DFT results

[DFT (PBE)] MoO6W in P2_1/m, +3% biaxial strain in (001), no Poisson relaxation: mean biaxial stress (tension positive) = 10.12 GPa
[DFT (PBEsol)] CdZn9 in Amm2, +0.75% equibiaxial strain in (001): mean biaxial stress (tension positive) = 0.851 GPa
[DFT (PBEsol)] LaNbO4 in I4_1/a, -3% equibiaxial strain in (001): mean biaxial stress (tension positive) = -8.274 GPa
[DFT-LDA] F4MgZn in Cmmm, -0.75% equibiaxial strain in (001) (remark: doubtful): mean biaxial stress (tension positive) = -1.535 GPa
[DFT (PBE)] Au7Cu3 in C2, -1.5% equibiaxial strain in (100): mean biaxial stress (tension positive) = -1.285 GPa
[r2SCAN meta-GGA] ScAl3O6 in Cm, +3.6% biaxial strain in the (100) plane: mean biaxial stress (tension positive) = 10.71 GPa
[r2SCAN meta-GGA] HfO2 in C2/m, +1.6% equibiaxial strain in (100): mean biaxial stress (tension positive) = 4.533 GPa
[DFT (PBE)] BaO3Pb in Imma, +2.4% equibiaxial strain in (001): mean biaxial stress (tension positive) = 3.744 GPa
[PBE+D3(BJ)] CGePbSn in P-4m2, -1.6% equibiaxial strain in (001): mean biaxial stress (tension positive) = -1.237 GPa
[DFT (PBEsol)] BrKLaN in R3m, +1.6% equibiaxial strain in (11-20): mean biaxial stress (tension positive) = 1.204 GPa
[DFT-LDA] CuKN2Ti in P-4m2, +1% equibiaxial strain in (001) (remark: doubtful): mean biaxial stress (tension positive) = 2.608 GPa
[DFT (PBE)] BaO2Zn in P3_121, +1.5% biaxial strain in (0001), no Poisson relaxation: mean biaxial stress (tension positive) = 2.673 GPa